First-principles data

formula  symmetry  system  method  result  experiment
chalcopyrite SnBeAs2  -  -  r2SCAN with spin-orbit coupling  band gap with spin-orbit coupling in r2SCAN 0.88 eV  -
bridgmanite (MgSiO3)  -  temperature: 300, grain: 1000  hybrid DFT (HSE06)  lattice thermal conductivity along c at 300 K by the Boltzmann equation in HSE06 16.54 W/(m K)  thermal conductivity 5.1 W/(m K) (perovskite, polycrystal, 298 K, thermal diffusivity)
Nb2Ta6Ti(01-13) surface  P-3m1  -  DFT (r2SCAN)  surface energy 2.43 J/m2  -
InZnAsSe  R3m  -  DFT (r2SCAN)  density 5.37 g/cm³; energy above competing phases 48 meV/atom; cohesive energy 2.89 eV/atom  -